compound  symmetry  case  observed  method  remark  result
HfSn2Te6  C2/m  -  -  rev-vdW-DF2  -  calculated energy gap 0.00 eV
rock-salt strontium oxide  -  biaxially strained by +2% in the (110) plane  unstrained SrO (Fm-3m): electron mass 0.77 m_e (polaron, Hall mobility)  PBEsol  -  effective mass of electrons 0.51 m0
chalcopyrite MgSiAs2  I-42d  -  -  LDA  -  ΔHf -0.31 eV per atom
Cr6Fe7  R-3m  biaxially strained by +2% in the (0001) plane, cell otherwise fixed  -  r²SCAN  -  net spin moment 1.69 μ_B/atom
MoCs3O3H3  R3  -  -  HSE06  -  calculated minimum direct band gap 4.163 eV
NbAlLu2O7  Cm  biaxially strained by +1.6% in the (001) plane  -  r²SCAN  -  maximum first-shell Al–neighbour separation r_max 1.809 Å; relative change in the (001) interplanar spacing -1.745 %
C5H5NSe3  P-1  -  -  r2SCAN+D3(BJ)  doubtful  static εr 5.0
pyrochlore bismuth stannate  Fd-3m  -  -  M08-SO  -  calculated minimum direct band gap 6.640 eV; median optical transition energy E_med 10.34 eV
Pd2ZrAg  P63/mmc  -  -  LDA  -  near-Fermi-level density of states (DOS, window half-width ≈ 0.2 eV) 0.477 states/eV per atom
LaScAl2O6  P4/mmm  +2.25% shear strain between [100] and [001]  -  r²SCAN  -  effective mass of electrons 0.80 m0
CmPt2  Fd-3m  at 3 GPa  -  HSE06  -  calculated energy gap 0.00 eV
In5SnSb2AsTe  P1  +1% biaxial strain in the (001) plane  -  PBEsol  -  volume 34.1 A^3/atom